Computed values

cleavage of the Si–O bond by aqueous HF2⁻ in the Si(OSiH3)3-OSiH3 cluster model of SiO2, 3 extra explicit H2O, [etchant] = 1 M, associative pathway by ωB97M-V/C-PCM//B3LYP-D4 (remark: this method missed its lab check; the change with temperature is unreliable) -> log10 of the Eyring rate constant per bond (s⁻¹) at 80 °C and 1 M etchant 1.6
aqueous SiH2(GeH3)-GeH3 + HF + H3O⁺ reaction (Si–Ge cleavage, SiGe cluster model), 3 extra explicit H2O, [preassociated etchant] = 1 M, direct route, no adduct by PBE0-D3(BJ)/SMD//B3LYP-D4 (remark: this method missed its lab check; the change with temperature is unreliable; ωB97M-V's barriers for Ge and SiGe are far above those from measured etch rates) -> log10 k (Eyring, per bond, k in s⁻¹, 80 °C, 1 M preassociated etchant) -7.8
aqueous cleavage of the Si-O bond of Si(OSi(OH)3)2(OH)-OSi(OH)3 (a cluster model of SiO2) by HF, 3 extra explicit H2O, [etchant] = 1 M, associative pathway by LC-ωPBE-D3(BJ)/SMD//B3LYP-D4 (remark: this method missed its lab check; the change with temperature is unreliable) -> log10 of the Eyring rate constant per bond (s⁻¹) at 80 °C and 1 M etchant 1.6
aqueous-phase scission of the silicon–nitrogen bond in Si(NH2)3-N(CH3)SiH3 (a molecular model for SiCN) by HF, 3 extra explicit H2O, [etchant] = 1 M, associative pathway by LC-ωPBE-D3(BJ)/SMD//B3LYP-D4 (remark: this method missed its lab check; the change with temperature is unreliable; probably overstates the barrier, as another protonated group would leave first; ωB97M-V's Si-N barriers are far below those from measured etch rates) -> log10 of the Eyring rate constant per bond (s⁻¹) at 80 °C and 1 M etchant 6.7